{"compound": "Cd2HgTe3", "space_group": "Cmc2_1", "method": "AMSET without the carriers' screening of phonons (r2SCAN's bands fitted to HSE06's, with spin-orbit coupling)", "μ_e (AMSET, 600 K) [cm² V⁻¹ s⁻¹]": 341, "peak n-type thermoelectric power factor S²σ at 600 K from AMSET [μW/(cm K²)]": 4.0, "thermoelectric power from AMSET for 10¹⁹ electrons/cm³ at 600 K [uV/K]": -102, "peak n-type ZT at 600 K with an assumed lattice thermal conductivity": 0.20, "μ_e (AMSET, 600 K, second-best axis) [cm² V⁻¹ s⁻¹]": 325, "polar optical phonon scattering rate of electrons in the pure crystal at 600 K [per ps]": 57.8}
{"compound": "Ca3Al3NbSi2O14", "space_group": "P321", "method": "HSE06", "maximum directional lattice thermal conductivity κ_lat at T = 300 K with the HSE06 hybrid functional [W m⁻¹ K⁻¹]": 1.90}
{"compound": "clinopyroxene CrNaGe2O6", "system": "temperature: 300, mass of: Na, mass: 7.0", "method": "Boltzmann equation in r2SCAN+U, with Na's mass set to 7", "remark": "without scattering by spins", "r2SCAN+U phonon thermal conductivity in the b direction at 300 K from the Boltzmann transport equation with one element's atomic mass changed [W m⁻¹ K⁻¹]": 5.41, "c-axis lattice thermal conductivity at 300 K from the Boltzmann transport equation in r2SCAN+U with the atomic mass of one element modified [W m⁻¹ K⁻¹]": 7.86}
{"compound": "Li2Ti4O9", "space_group": "C2/m", "method": "r2SCANh", "volume per atom [Å³ per atom]": 12.3}